| Crystal | Case | Theory | Average cerium–chlorine bond length [Å] | Average cerium–water bond length [Å] | Number of solute–outer water hydrogen bonds with the solute as donor | Count of accepted hydrogen bonds from outer-sphere water |
|---|---|---|---|---|---|---|
| [CeCl2(H2O)6]²⁺ in aqueous solution | square antiprismatic, singlet | B3LYP-D4/C-PCM with 12 explicit outer waters | 2.654 | 2.455 | 11 | 2 |